First-principles data

compound	symmetry	system	method	remark	result
intermetallic CaCo<sub>2</sub>Ga<sub>2</sub>	I4/mmm, No. 139	-	GGA-PBEsol	-	elastic stiffness coefficient c<sub>33</sub> 126.6 GPa; elastic stiffness coefficient c<sub>44</sub> 36.26 GPa; ν<sub>H</sub> 0.323; longitudinal wave velocity of the polycrystalline aggregate 4.796 km/s; polycrystalline transverse sound velocity 2.454 km/s; θ<sub>D</sub> from elastic constants 324.3 K
intermetallic MnPtPd<sub>2</sub>	P4/mmm, No. 123	-	DFT-LDA	-	formation enthalpy -0.2 eV atom⁻¹
Nb5Cd	Cmmm	-	HSE	-	frequency of the lowest Γ-point optical mode (negative values denote imaginary frequencies) 96.27 cm⁻¹
AlIn<sub>5</sub>As<sub>4</sub>Sb<sub>2</sub>	Pmm2, No. 25	-	r²SCAN	-	longest Al bond length in the first coordination shell 2.651 Å
KNbO3	P4mm	-2% biaxial strain in the (110) plane	GLLB-SC	doubtful	hole eff. mass (directional harmonic avg.) 1.802 m_0
intermetallic MnPb<sub>2</sub>	I4/mcm, No. 140	-	MACE-MPA-0 (machine-learned potential)	not the ground state	formation enthalpy 0.2 eV atom⁻¹
chromium manganese oxide Cr<sub>3</sub>MnO<sub>8</sub>	Cm, No. 8	-	r²SCAN	-	atomic volume 11 A^3/atom
intermetallic IrAl<sub>8</sub>	I4/mmm, No. 139	-	PET-OMat-S (machine-learned potential)	doubtful: the cell is unstable against strain in DFT	elastic stiffness coefficient c<sub>44</sub> 16.76 GPa; ν<sub>H</sub> 0.407
CuClI	P1, No. 1	P1 ordering, 62% unlike pairs	GGA-PBEsol	-	atomic volume 27 A^3/atom
plutonium cobalt silicide PuCo<sub>2</sub>Si<sub>2</sub>	Fmmm, No. 69	+1.5% axial strain in the [100] direction	r²SCAN	-	magnetic moment per atom 0.0 Bohr magnetons per atom
Pb<sub>5</sub>Ge<sub>3</sub>O<sub>8</sub>	I4mm, No. 107	-	SevenNet-l3i5 (machine-learned potential)	without LO-TO splitting	top zone-centre optical mode 497 cm⁻¹
ordered Hf<sub>3</sub>Co<sub>2</sub>Si<sub>1.5</sub>Ge<sub>1.5</sub>	Amm2, No. 38	-	GGA-PBEsol	-	density of states within about 0.4 eV of the Fermi energy 0.734 states/eV per atom